Simulation summary

ordered NbAs0.5P0.5 in Pc, No. 7, niobium-site tantalum (next to 1 As and 5 P), sublattice concentration 1/16; r2SCAN (remark: doubtful: it includes the strain energy of another functional's geometry); substitution energy 0.22 eV
Ti3MoRuCo in P4mm, No. 99, molybdenum-site niobium, sublattice concentration 1/4; PBEsol; substitution energy 0.40 eV
Hf2Zr2S7Se in P3m1, No. 156, sulfur-site bromine (site 1 of 7), sublattice concentration 1/28; LDA (remark: doubtful: it includes the strain energy of another functional's geometry); substitution energy -0.21 eV
Zr3W3Al2C4 in P3m1, No. 156, zirconium-site niobium (site 2 of 3), sublattice concentration 1/12; r²SCAN+SOC (remark: doubtful: it includes the strain energy of another functional's geometry); substitution energy 0.43 eV
tetragonal Mo5Si3 in I4/mcm, Sb substituting for Si (next to 8 Mo and 2 Si), 1 in 18; LDA (remark: doubtful: it includes the strain energy of another functional's geometry); substitution energy 3.33 eV
VSiTe in P4/nmm, No. 129, tellurium-site selenium, sublattice concentration 1/8; optB88-vdW (remark: doubtful: it includes the strain energy of another functional's geometry); substitution energy -0.58 eV
AuAg7 in Fm-3m, No. 225, silver-site magnesium (next to 12 Ag), sublattice concentration 1/28; r2SCAN; substitution energy -0.44 eV
pyrochlore lutetium stannate, lutetium-site yttrium, sublattice concentration 1/8; PBEsol; substitution energy -0.36 eV
aluminium nitride in F-43m, No. 216, aluminum-site chromium, sublattice concentration 1/27; vdW-DF-cx (remark: doubtful: it includes the strain energy of another functional's geometry); substitution energy 3.51 eV
Ag2Sn3Se8 in C2/m, No. 12, tin-site aluminum (site 2 of 2), sublattice concentration 1/6; HSE06; substitution energy -0.72 eV
In4Ga2N3As3 in P3m1, Mg substituting for In (site 4 of 4), 1 in 16; vdW-DF3-opt2 (remark: doubtful: it includes the strain energy of another functional's geometry); substitution energy -1.33 eV
potassium metaniobate in Amm2, No. 38, niobium-site molybdenum, sublattice concentration 1/6; PET-OMAD-S (machine-learned potential); substitution energy 2.69 eV
ordered In0.6Ga0.4N in I-4m2, No. 119, nitrogen-site oxygen (next to 4 Ga), sublattice concentration 1/25; r2SCAN; substitution energy -2.04 eV
thortveitite-type Sc2Ge2O7 in C2/m, Ti substituting for Ge, 1 in 6; HSE06; substitution energy -4.43 eV
NbPd2Al3 in P4/mmm, Hf substituting for Nb, 1 in 4; r2SCAN; substitution energy -0.22 eV
TiWCN in P3, V substituting for Ti (site 3 of 3), 1 in 9; BEEF-vdW (remark: doubtful: it includes the strain energy of another functional's geometry); substitution energy 0.59 eV
inverse perovskite Sr3GeO in Pnma, No. 62, oxygen-site sulfur, sublattice concentration 1/8; SevenNet-l3i5 (machine-learned potential); substitution energy 2.13 eV
In3AlAs2Sb2 in C2, No. 5, aluminum-site zinc, sublattice concentration 1/5; PBEsol; substitution energy 0.65 eV
Hf2NbC3 in P-3m1, Ta substituting for Hf, 1 in 8; PBEsol; substitution energy 0.51 eV
IrIn8O8 in I4/mmm, No. 139, indium-site cadmium (site 2 of 2), sublattice concentration 1/16; PBEsol (remark: doubtful); substitution energy 1.56 eV
Rh2Al5 in P63/mmc, No. 194, aluminum-site magnesium (next to 8 Al and 4 Rh), sublattice concentration 1/20; rev-vdW-DF2 (remark: doubtful: it includes the strain energy of another functional's geometry); substitution energy 0.66 eV
tetragonal VIr, iridium-site nickel, sublattice concentration 1/16; PET-OMat-S (machine-learned potential); substitution energy 0.63 eV
TaNb in Fd-3m, Ti substituting for Nb, 1 in 16; rev-vdW-DF2 (remark: doubtful: it includes the strain energy of another functional's geometry); substitution energy 0.08 eV
PtIn2 in Fm-3m, No. 225, platinum-site lead, sublattice concentration 1/8; HSE06 (remark: doubtful: it includes the strain energy of another functional's geometry); substitution energy 2.24 eV